Q: What does ωB97M-V/SMD//B3LYP-D4 with no outer waters give for the aqueous conversion of [Ta(SO3)(OH)3(H2O)] (distorted octahedral, singlet, ligand bound by 2 O) to [Ta(HSO3)(OH)4(H2O)] (octahedral, singlet, ligand bound by 1 O, protonated at O) (balanced by liquid water; ligand, in any protonation state: sulfite) (remark: not checked against measurements)?
A: The standard Gibbs energy change (ΔG°, 25 °C) is 19.0 kJ/mol.

Task: estimate the r2SCAN result for an O atom (bonded to 3 In; 3.35 Å from the defect) at an O vacancy (charge +2; the missing O was bonded to 3 In and 1 Zn; nearest metals In at 2.1 Å, In at 2.2 Å, Zn at 2.3 Å, In at 2.7 Å and Zn at 3.2 Å) in a-InZnO (In:Zn = 2:1) (remark: such values missed their lab check; a learned potential made the glass; includes a lasting rearrangement of the glass).
Answer: ¹⁷O C_Q 5.06 MHz and quadrupolar asymmetry parameter ηQ 0.44